Simulation summary

Within r2SCANh+SOC, tetragonal Br5Cs2ITi [I4mm, #107] ((110) in-plane biaxial strain of -0.5%) is found to have a computed direct gap Eg,dir of 1.892 eV, an E_strain of 0.099 meV/atom and a half-trace of the in-plane stress tensor (compression negative) of -0.088 GPa.

monoclinic B6Ni5Pt [Cm, #8] was studied in r2SCAN (remark: without LO-TO splitting), where its highest phonon wavenumber at q = 0 (without LO–TO splitting) equals 780 cm-1.

Within HSE06, tetragonal Cd2S5Zn3 [I-4m2, #119] is found to have a computed band gap of 2.67 eV.

Within GW (G0W0 from r2SCAN), trigonal AlN2Sc [P3m1, #156] is found to have a computed band gap of 4.45 eV.

Within r2SCAN, cubic AlPtW6 [Pm-3, #200] (lattice fixed to that of Nb6PtAl) is found to have a density of states N(E) averaged over approximately EF ± 0.2 eV of 0.458 states/eV per atom.

Within DD-r2SCANH, triclinic strontium hafnium selenide (SrHfSe3) [P-1, #2] (lattice fixed to that of BaHfSe3) is found to have a computed direct gap Eg,dir of 1.500 eV.

rhombohedral Al6Sn5 [R-3c, #167] was studied in PBEsol (remark: without LO-TO splitting), where its highest phonon wavenumber at q = 0 (without LO–TO splitting) equals 309 cm-1.

tetragonal Cu4FeS4 [I-42m, #121] (under 4.5 GPa pressure) was studied in PET-OMat-S (machine-learned potential) (remark: without LO-TO splitting), where its highest phonon wavenumber at q = 0 (without LO–TO splitting) equals 361 cm-1.

Within BEEF-vdW, tetragonal SSeSn2 [I41/amd, #141] is found to have a V/N of 27.3 Å³/atom.

Within AM05, rhombohedral Mg4OTe3 [R3m, #160] is found to have an electron band mass of 0.21 mₑ.

elpasolite Cs2KScCl6 [Fm-3m] was studied in r2SCAN0, where its computed band gap equals 6.81 eV.

Within r2SCAN, orthorhombic HfMoN4Ti2 [Pmm2, #25] is found to have an electron-phonon coupling constant λ of 0.606 and a mean free path le of conduction electrons at room temperature of 3.075 nm.

hexagonal IrPZr [P-62m, #189] was studied in PBEsol, where its bulk modulus equals 233 GPa.

Within PBEsol, Ag2B [Pnnm] (remark: doubtful: it relaxed to a cell whose proportions differ from the given one's by over 8%) is found to have an enthalpy of formation of 0.76 eV/atom.

Within r2SCAN, trigonal Cu2P2PbSr [P-3m1, #164] is found to have a V/N of 20.3 Å³/atom.

Within HSE06, tetragonal Ni2RuW [I-4m2, #119] (remark: without LO-TO splitting) is found to have a highest phonon wavenumber at q = 0 (without LO–TO splitting) of 253 cm-1.